Computed values

At the PBE0-D3(BJ) on r²SCAN+rVV10 geometries level, the reaction P=O + H2 → P(H)-OH of one molecule with one P=O bond in BPSG with an atomic ratio B:P:Si = 3:2:14 (modeled as Si₂₈B₆P₄O₇₅) (selected typical bond: 1.45 Å, bonds from target P to O: 1.45, 1.56, 1.56 and 1.58 Å, coordination of the double-bond O: 1 P) (remark: barely checked against measurements; the glass is a bond-switching model; probably about 0.2 eV too low, to judge by coupled cluster on molecules) shows a transition-state energy (relative to the free gas and the empty glass) of 2.10 eV and an activation barrier (from the molecule's lowest state beside the bond) of 1.84 eV. At the r²SCAN+rVV10 level, Sc/GaSe monolayer with one upper-face Se monovacancy (one Sc atom, no substrate) (adsorption minimum, atom coming from beneath the sheet) (remark: this method missed its lab check) shows a height above the sheet's mid-plane of -3.56 Å. At the rev-vdW-DF2 level, NH₂NH adsorbed on Ru(0001) with a precoverage of 2.0 CH₂CHCHCH₂ nm⁻² (1.02 nm² of surface per periodic cell) shows a net Bader charge on the adsorbate of -0.31 e, a work function change on adsorption of -0.52 eV and a highest harmonic wavenumber of the adsorbate of 3366 cm-1. According to ωB97M-V/SMD//B3LYP-D4, the wet-etch step in which HBr in water breaks the In-O bond of the In₂O₃ cluster model In(OH)₂(H₂O)-OIn(OH)₂(H₂O) (3 additional explicit water molecules, 1 M preassociated etchant, incoming ligand binds to the metal first) (remark: this method missed its lab check; includes the metal's uptake of water; the metal may hold too few waters; forms with a further bridge, which can be much lower, were left out) has a Gibbs energy of the reactant complex relative to the separated reactants (25 °C) of -107.2 kJ/mol. According to HISS, a defect pair of a nitrogen atom occupying an oxygen lattice site and a vacancy on the gallium sublattice (NO–VGa) in β-Ga₂O₃ (Ga site with 4 O neighbours at a mean 1.84 Å and O site with 3 Ga neighbours at a mean 1.87 Å, magnetic moment 1 μ_B at q = -1 and 0 μ_B at q = -2, metastable configuration at q = -1) (remark: one charge is never the lowest (negative U); this method missed its lab check) has a transition level above valence band (-1/-2) of 2.97 eV and a transition level below conduction band (-1/-2) of 2.42 eV. At the RPBE on r²SCAN+rVV10 geometries level, one Pb atom on free-standing monolayer 1T-PtSe2 with one Se vacancy in the upper face (remark: not checked against measurements; may not be converged; assumes that the spin changes freely) shows a barrier to pass through the sheet from where it lands (from above) of 2.53 eV and a barrier to pass through the sheet from where it lands (from below) of 1.84 eV. At the DD-PBE0 on HSE06 geometries level, a silver atom occupying a silicon lattice site (AgSi) in alpha-quartz SiO₂ in P3₂21 (Q = +1, S = 1, ~C1) (remark: a lower, rearranged state exists; may be spin-contaminated) shows a net spin on all the Ag atoms of 0.04 electrons, a net spin on all the O atoms of 1.97 electrons and a net spin on all the Si atoms of -0.01 electrons. According to r²SCAN+rVV10, an uncharged 180° domain wall in an SnS-type monolayer of PbGeSe₂ (Ge and Se above, Pb and Se below) (started on a row with a lower metal, two walls per 6 cells) (remark: not checked against measurements; the wall may be at a saddle, and functionals differ widely) has a wall energy (negative if stripes are preferred) of 61.35 meV/Å and a peak polar displacement between the walls as a share of the uniform layer's of 1.04. At the ωB97M-V/C-PCM//B3LYP-D4 level, HF₂⁻-induced splitting of the Hf–N bond in the oxidized hafnium nitride surface model HfF₃-NHHf(OH)₃ under aqueous conditions (3 additional explicit H₂O, etchant at 1 mol L⁻¹, path starting with binding of the new group at the metal center) (remark: this method missed its lab check; includes the metal's uptake of water; the metal may hold too few waters; forms with a further bridge, which can be much lower, were left out) shows a Gibbs energy of the reactant complex relative to the separated reactants (25 °C) of -204.5 kJ/mol, a Gibbs energy of the first transition state relative to the separated reactants (Hf-F forms, 25 °C) of -183.5 kJ/mol, a Gibbs energy of the first intermediate relative to the separated reactants (with the bond whole and a new group other than water on the metal, 25 °C) of -291.9 kJ/mol, a Gibbs energy of the second transition state relative to the separated reactants (Hf-F forms and H transfer, 25 °C) of -271.6 kJ/mol, a Gibbs energy of the second intermediate relative to the separated reactants (with the bond whole and a new group other than water on the metal, 25 °C) of -340.2 kJ/mol and a Gibbs energy of the third transition state relative to the separated reactants (Hf-N breaks, 25 °C) of -270.6 kJ/mol. At the r²SCAN level, an O atom (bonded to 4 Zn; 3.78 Å from the defect) at interstitial H (charge +1; as a hydroxyl; nearest metals Zn at 2.2 Å, Zn at 2.4 Å, Zn at 2.5 Å, Zn at 2.6 Å and Zn at 3.0 Å) in amorphous In-Zn oxide (In:Zn = 1:5) (remark: not checked against measurements; a learned potential made the glass; includes a lasting rearrangement of the glass; without the cell's charged background, about 0.2 eV higher per unit of positive charge; with the core hole its sign may differ) shows an initial-state O 1s binding-energy shift (relative to its element's mean in the defect-free film) of 0.57 eV and an initial-state O 1s binding-energy shift (relative to the same atom without the defect) of 0.21 eV. According to r²SCAN+rVV10, the band of the O-H stretch of OH bonded to Ga and In (one mode per cell) at the reacting site after the step O-H* + O-SiH2(NEt2)* → (O)2SiH2* + HNEt2 (earlier: SiH2(NEt2)2 binds at O-H and loses NEt2 as HNEt2) on amorphous InGaZnO4 with 6.9 OH per nm² (1.2 nm² cell) (remark: such values missed their lab check in r2SCAN+rVV10; one small patch, and a learned potential made the glass; the product may have lower forms) has a harmonic wavenumber of 3767 cm-1, an anharmonic wavenumber (Morse estimate) of 3581 cm-1 and a harmonic wavenumber with D in place of H of 2742 cm-1. According to PBEsol ΔSCF on r²SCAN+rVV10 geometries, a Cl atom (in BCl2; bonded to B, and to Co of the surface; one of 2 alike) of the adsorbed product of the step BCl3 → BCl2* + Cl* on bare Co(0001) (coverage 1.19 per nm²) (remark: not checked against measurements; the product may have lower forms) has a core-level Cl 2p3/2 binding-energy shift (relative to Cl bonded to B in gaseous BCl3, after adding the adsorbate-free surface's work function) of -2.65 eV. According to transition-state theory with Eckart tunneling on PBE0-D3(BJ)//ωB97X-D3(BJ), the gas-phase silylation Mo((CH3)3CN)2Cl2 + SiH4 → Mo((CH3)3CN)2(SiH3)Cl + HCl (remark: not checked against measurements) has a log10 of the rate constant in cm³ molecule⁻¹ s⁻¹ (100 °C, high-pressure limit) of -29.8, a log10 of the rate constant in cm³ molecule⁻¹ s⁻¹ (200 °C, high-pressure limit) of -26.3, a log10 of the rate constant in cm³ molecule⁻¹ s⁻¹ (300 °C, high-pressure limit) of -24.0 and a log10 of the rate constant in cm³ molecule⁻¹ s⁻¹ (400 °C, high-pressure limit) of -22.3. According to rev-vdW-DF2, an ordered monolayer of the amine C18H39N (R-NH2 → RNH2*, R = octadecyl) on (110) face of bare tantalum (packing density 4.35 molecules/nm², 1 per supercell) has a number of gauche bonds in the tails of 0 per cell, a mean number of bonds to the surface of 1 per molecule and a bond length from the molecule's N to the surface's Ta of 2.35 Å. According to rev-vdW-DF2, P at a subsurface interstitial site of Si-terminated IrSi(011) (a, b, c labelled so that b < a < c, 1.3 P atoms per square nanometre, most stable site 2.15 to 4.3 Å beneath the surface) (remark: this method missed its lab check on pure metals; a whole plane shifted sideways, so it may depend on the slab's size) has an absorption energy (P taken from gaseous PH3 minus 3/2 H2, negative if exothermic) of 1.81 eV and an energy relative to P on the surface of 2.81 eV. At the PBE0-D3(BJ)/SMD//B3LYP-D4 with no outer waters level, the aqueous conversion of [WO(H3SiO4)(OH)2(H2O)2] (distorted octahedral, doublet, ligand bound by 1 O, protonated at O ×3) to [WO(H3SiO4)(OH)2(H2O)] (trigonal bipyramidal, doublet, ligand bound by 1 O, protonated at O ×3) (balanced by liquid water; ligand, in any protonation state: silicate) (remark: not checked against measurements) shows a standard Gibbs energy change at 25 °C of -12.7 kJ/mol. According to r²SCAN+rVV10, ZrO₂ (Pca2₁) ((101) film, biaxial strain ε = -1%, uniform switching, oxygen passing through the cation planes via the Pbcm structure) (remark: not checked against measurements) has a switching barrier of 121.2 meV per formula unit, a spontaneous polarization (half the charge switched along c) of 65.2 μC/cm² and a spontaneous polarization (normal to the film) of 47.4 μC/cm². According to HSE06-D3(BJ)//r²SCAN+rVV10, the etch step (*AsH)(*Cl)GaCl2 → the surface without it + GaCl3(g) (GaCl3 leaving; once the site has reacted with 3 HCl) on clean In₀.₅Ga₀.₅As(110) (computational cell spanning 1.46 nm² in the surface plane) (remark: not checked against measurements; no saddle was found; the alloy is an ordered stand-in) has an activation barrier of 1.79 eV. According to HSE06-D3(BJ)//r²SCAN+rVV10, the etch step (*Si)3SiH + Br(g) → (*Si)3Si• + HBr(g) (Br• taking H) on Si(111), with one H on each top Si atom (1.15 nm² cell) (remark: this method missed its lab check on barriers; a barrierless path may exist; semilocal DFT tends to lower or remove radicals' barriers; the saddle may be that of another motion) has an activation barrier (from the start of the path) of 0.00 eV. According to r²SCAN, Be on Al's site next to a vacancy of N in wurtzite AlN in P63mc (charge +2) (remark: such values missed their lab check, which had only other elements) has an initial-state Al 2p binding-energy shift from the perfect crystal (one atom 2.9 Å from the defect's centre, the lower in value of 2 sorts there) of 0.95 eV, an initial-state Al 2p binding-energy shift from the perfect crystal (mean over 2 atoms 2.9 Å from the defect's centre, the higher in value of 2 sorts there) of 1.71 eV, an initial-state Al 2p binding-energy shift from the perfect crystal (mean over 2 atoms 3.1 Å from the defect's centre) of 0.64 eV, an initial-state Al 2p binding-energy shift from the perfect crystal (one atom 3.2 Å from the defect's centre) of 1.33 eV, an initial-state Al 2p binding-energy shift from the perfect crystal (mean over 2 atoms 3.5 Å from the defect's centre) of 0.57 eV and an initial-state Al 2p binding-energy shift from the perfect crystal (mean over 2 atoms 3.7 Å from the defect's centre) of 0.57 eV. At the HSE06 on r²SCAN geometries level, an In atom (bonded to 6 O; 2.54 Å from the defect) at interstitial H (charge +1; as a hydroxyl; nearest metals In at 2.5 Å, In at 2.7 Å, In at 2.9 Å, In at 3.0 Å and In at 3.1 Å) in a-In-Ga-O (cation ratio In:Ga = 3:1) (remark: such values missed their lab check, which had only other elements; a learned potential made the glass) shows a quadrupole coupling C_Q of ¹¹⁵In of -143 MHz. At the HSE06 ΔSCF level, an Al atom (bonded to 4 O at 1.72 to 1.90 Å and 1 Cl at 2.43 Å; bonded to the added Cl; 0.8 Å into the amorphous Al2O3 from the interface) at an O vacancy with added Cl (charge +1; 2.1 Å into the amorphous Al2O3 from the interface) in a stack of bixbyite-In₂O₃(001)/a-Al₂O₃ heterostructure (remark: atoms' shifts narrowly missed their lab check; one small model of the interface; includes a wider rearrangement of the stack; the frozen core made Al's shifts 12% off in test molecules) shows a core-level Al 2p binding-energy shift (relative to the same atom without the defect) of 0.55 eV. At the r²SCAN on r²SCAN+rVV10 geometries level, a C atom (bonded to 3 H and N; one of 10 alike) of intact adsorbed Ta(NMe2)5 on TaN(100) (cubic, clean, distorted) (surface concentration Γ = 0.65 nm⁻²) (remark: the thin slab distorts; the surface is metastable, as it has a lower form; partly dissociated, with a bond stretched by over 18%) shows a Bader charge of C (ground state) of 0.31 e, a Bader charge of C (with the core hole, counting its charge) of -0.80 e, an adsorbate's gain of Bader electrons with the core hole (which overstates the charge transfer) of 0.53 and a range of the initial-state C 1s shifts over the like atoms (highest less lowest) of 0.53 eV. According to r²SCAN+rVV10//rev-vdW-DF2, the reaction TiCpCl3* + SiH3* → TiCpCl2* + SiH3Cl* on Si/Ti-terminated C54-TiSi2(131) (axes a < b < c) (remark: the same calculation in rev-vdW-DF2 missed its lab check; a much lower path may exist) has an activation barrier from the separately adsorbed reactants of 2.05 eV. According to GGA-PBEsol, the band of the Si-H stretch of SiH bonded to two Cl and Ge (one mode per cell) at the reacting site after the step SiH2Cl2(g) → SiHCl2* + H* (at the two atoms of one dimer (bare Ge and bare Ge)) on clean Ge(001)-2×1 (2.6 nm² cell) (remark: the product may have lower forms) has a mean length of the stretching bonds of 1.497 Å. At the HISS level, N-on-O substitutional defect near the amorphous SiO₂/amorphous InGaZnO₄ heterointerface (0.8 Å from interface 1 in a-InGaZnO₄, coordinated by 1 Ga, 1 In and 1 Si) (remark: one site in one model; a metastable level in HSE06; the glass itself may hold the carrier; includes a wider rearrangement of the stack; not converged with the cell's size; the same calculation in HSE06 missed its lab check) shows a transition level above valence band of amorphous InGaZnO4 (+3/+2) of 2.95 eV and a transition level above valence band of amorphous InGaZnO4 (+2/+1) of 2.58 eV. At the HSE level, a defect pair of a carbon atom occupying an aluminum lattice site and a lanthanum atom occupying an aluminum lattice site (CAl–LaAl) in alpha-Al₂O₃ (charge +2, spin 1/2, about C1 symmetry, nucleus: La with 11 O at 2.14 to 3.05 Å, part of the defect, 2.14 Å from the atom with the most spin) shows a net spin on the atom (in its Voronoi cell) of 0.044 electrons, a net s spin on the atom (in its PAW sphere) of 0.004 electrons, a net p spin on the atom (in its PAW sphere) of 0.027 electrons, a net d spin on the atom (in its PAW sphere) of 0.014 electrons and a net f spin on the atom (in its PAW sphere) of 0.005 electrons. According to PBEsol on HSE06 geometries, B on C's site next to B on C's site in 3C-SiC in F-43m (3C polytype, charge +1, spin 1/2, about Cs symmetry, nucleus: Si with 3 C at 1.88 to 1.89 Å and 1 B at 1.96 Å, 1.96 Å from the atom with the most spin, mean of 2 alike) (remark: probably depends on the cell's size; the isotropic part lacks core polarization) has an isotropic ²⁹Si hyperfine coupling a of 4.74 MHz and an axial ²⁹Si hyperfine coupling b (A∥ = a + 2b) of -3.16 MHz. At the RPBE on r²SCAN geometries level, vacancy-mediated migration of nickel in hexagonal NbN in P6̄m2 (on the Nb sublattice, in a pair with one Nb vacancy) (remark: not checked against measurements) shows a solute-vacancy binding energy (positive if they attract) of 0.48 eV. According to ωB97M-V/SMD//B3LYP-D4, the second transition state in the aqueous cleavage of the Ga-O bond of Ga(OH)2(H2O)-OIn(OH)2(H2O) (a cluster model of an oxide of In, Ga, Zn or Sn, such as IGZO or ITO) by oxalic acid (3 further explicit waters, etchant at 1 mol/L, a path on which the metal first binds the new group; at this point: Ga-O breaks) has a Ga-O Wiberg bond order (bond to the leaving group) of 0.10, an intrinsic atomic orbital charge on the central Ga of 1.34 e and an intrinsic atomic orbital charge on the leaving O of -0.93 e. At the HSE level, a Si vacancy near the SiO₂/Si(111) interface (1.9 Å into Si from interface 1, 4-fold Si-coordinated site) (remark: one site in one model) shows a net spin moment (charge state 0) of 0.00 μB and a shortest distance across the vacancy, Si-Si (charge state 0) of 2.74 Å. At the r²SCAN+rVV10//rev-vdW-DF2 level, CH₂CHCH(a) → CHCHCH(a) + H(a) on the Al-terminated (100) face of NiAl (remark: not checked against measurements) shows a reaction energy (each species adsorbed separately) of -0.79 eV.